Within r²SCAN+rVV10, a surface Si atom (bonded to O and 2 C, and to O of the adsorbate; 1.3 Å below the adsorbate-free surface's top heavy atom) beside reacted hexafluoroacetylacetone (enol) (turned into C6H5F6O2 (with CH3 from the slab, on Si)) on (101) face of alpha-cristobalite SiO2 with 2.4 O-bound trimethylsilyl groups and 2.4 OH groups per square nanometre (coverage 0.61 per nm²) (remark: one of several forms of this termination; other products may be lower) is found to have a bond length Si-O of 1.65 Å, a bond length Si-C of 1.85 Å and a bond length Si-O (to the adsorbate) of 1.66 Å.

A Si atom (in C2H7OSi; bonded to O and 2 C, and to O of the surface) of the adsorbed product of the step O-SiMe2(NMe2)* + H2O → O-SiMe2(OH)* + HNMe2 (earlier: SiMe2(NMe2)2 binds at O-H and loses NMe2 as HNMe2) on hydroxylated monoclinic HfO2(-111), with 2.3 terminal OH and 2.3 bridging OH per nm² (coverage 0.76 per nm²) was studied in r²SCAN+rVV10 (remark: the product may have lower forms), where its bond length Si-O equals 1.73 Å, its bond length Si-C equals 1.86 Å, its bond length Si-O (to the surface) equals 1.62 Å and its height above the adsorbate-free surface's top heavy atom equals 1.1 Å.

A surface Si atom (bonded to O and 2 Si, and to S of the adsorbate; 1.4 Å below the adsorbate-free surface's top heavy atom) beside adsorbed atomic S on OH/H-terminated Si(100)-(2×1) (one of each per dimer, all OH on the same side of the dimer row) (coverage 0.85 per nm²) was studied in r²SCAN+rVV10 (remark: a bond of the surface opens), where its bond length Si-O equals 1.66 Å, its bond length Si-Si equals 2.35 Å and its bond length Si-S (to the adsorbate) equals 2.17 Å.